h-BN in P63/mmc, B on N's site next to O on N's site, at the measured lattice, charge 0, spin 1/2, about C1 symmetry by hybrid DFT (HSE06) -> N↑ − N↓ summed over all B atoms 0.83 electrons, N↑ − N↓ summed over all N atoms 0.16 electrons, N↑ − N↓ summed over all O atoms 0.01 electrons
4H-SiC, boron dopant on a carbon site paired with a beryllium dopant on a silicon site, 4H host, Si-sublattice h site and C-sublattice k site, -2 charge state, spin-1/2, near-Cs symmetry by DD-PBE0 on HSE06 geometries -> N↑ − N↓ summed over all B atoms 0.48 electrons, N↑ − N↓ summed over all Be atoms 0.16 electrons, N↑ − N↓ summed over all C atoms 0.25 electrons, N↑ − N↓ summed over all Si atoms 0.11 electrons
diamond (C), substitutional boron impurity paired with a substitutional oxygen impurity, 0 charge state, S = 1/2, symmetry close to Cs by PBEsol on HSE06 geometries -> N↑ − N↓ summed over all B atoms 0.00 electrons, N↑ − N↓ summed over all C atoms 0.90 electrons, N↑ − N↓ summed over all O atoms 0.10 electrons
orthorhombic Si2N2O in Cmc21, No. 36, boron dopant on a silicon site paired with a phosphorus dopant on a silicon site, -1 charge state, S = 1/2, symmetry close to C1 by DD-PBE0 on HSE06 geometries (remark: this charge is never the stable one) -> N↑ − N↓ summed over all B atoms 0.06 electrons, N↑ − N↓ summed over all N atoms 0.27 electrons, N↑ − N↓ summed over all O atoms 0.14 electrons, N↑ − N↓ summed over all P atoms 0.42 electrons, N↑ − N↓ summed over all Si atoms 0.12 electrons
wurtzite GaN, boron dopant on a gallium site paired with a fluorine dopant on a nitrogen site, +1 charge state, S = 1/2, symmetry close to C1 by r²SCAN on HSE06 geometries (remark: this charge is never the stable one) -> N↑ − N↓ summed over all B atoms 0.00 electrons, N↑ − N↓ summed over all F atoms 0.12 electrons, N↑ − N↓ summed over all Ga atoms 0.50 electrons, N↑ − N↓ summed over all N atoms 0.38 electrons
B1 MgO, boron dopant on a magnesium site paired with a titanium dopant on a magnesium site, 0 charge state, S = 3/2, symmetry close to C1 by DD-PBE0 on HSE06 geometries (remark: a state with opposed spins is lower; the ground state is unsure) -> N↑ − N↓ summed over all B atoms 0.68 electrons, N↑ − N↓ summed over all Mg atoms 0.10 electrons, N↑ − N↓ summed over all O atoms 0.52 electrons, N↑ − N↓ summed over all Ti atoms 1.69 electrons